First-principles data

When AcLi₂NaP₂ (space group P3̄m1) is calculated with DFT-PBEsol, the shear modulus (Hill average) is 42.30 GPa, the Young's modulus (Hill average) is 100.2 GPa, the elastic constant C11 is 113.5 GPa, the elastic constant C12 is 25.57 GPa and the elastic constant C13 is 26.09 GPa. When Cu₂GdGe₂ (space group I4/mmm) is calculated with PET-OMat-S (machine-learned potential), the shear modulus (Hill average) is 51.65 GPa, the Young's modulus (Hill average) is 131.4 GPa, the elastic constant C11 is 168.6 GPa, the elastic constant C12 is 40.78 GPa, the elastic constant C13 is 72.51 GPa and the elastic constant C33 is 156.8 GPa. We ran MACE-MPA-0 (machine-learned potential) on CoIrNiSi₆ (space group P3m1) and found that its shear modulus (Hill average) is 44.44 GPa, its Young's modulus (Hill average) is 122.9 GPa, its elastic constant C11 is 229.1 GPa, its elastic constant C12 is 138.8 GPa, its elastic constant C13 is 144.4 GPa and its elastic constant C33 is 264.1 GPa. We ran PET-OMat-S (machine-learned potential) on Ba₈InN₄ (space group R3̄m) and found that its shear modulus (Hill average) is 6.35 GPa, its Young's modulus (Hill average) is 16.79 GPa, its elastic constant C11 is 38.81 GPa, its elastic constant C12 is 18.90 GPa, its elastic constant C13 is 7.47 GPa and its elastic constant C33 is 15.83 GPa. When Ag₂PSbSr₂ (space group P6̄m2) is calculated with HSE12, the shear modulus (Hill average) is 32.02 GPa, the Young's modulus (Hill average) is 79.54 GPa, the elastic constant C11 is 121.9 GPa, the elastic constant C12 is 47.62 GPa, the elastic constant C13 is 22.48 GPa and the elastic constant C33 is 65.26 GPa. We ran SevenNet-0 (machine-learned potential) on Al₂MgN (space group P6₃/mmc) (remark: doubtful: it relaxed to a cell whose proportions differ from the given one's by over 8%) and found that its shear modulus (Hill average) is 11.83 GPa, its Young's modulus (Hill average) is 33.88 GPa, its elastic constant C11 is 141.0 GPa, its elastic constant C12 is 113.5 GPa, its elastic constant C13 is 56.59 GPa and its elastic constant C33 is 80.71 GPa. When Ni₇PdSi₈ (space group Cm) is calculated with MACE-MPA-0 (machine-learned potential), the shear modulus (Hill average) is 69.64 GPa, the Young's modulus (Hill average) is 182.6 GPa, the Poisson's ratio (Hill average) is 0.311, the longitudinal speed of sound in a polycrystal is 6.406 km/s, the transverse speed of sound in a polycrystal is 3.354 km/s and the elastic Debye temperature is 482.1 K. We ran SevenNet-l3i5 (machine-learned potential) on CrCo12Sn3 (space group P4/mmm) and found that its shear modulus (Hill average) is 54.95 GPa, its Young's modulus (Hill average) is 147.4 GPa, its elastic constant C11 is 188.5 GPa, its elastic constant C12 is 132.2 GPa, its elastic constant C13 is 135.9 GPa and its elastic constant C33 is 214.4 GPa.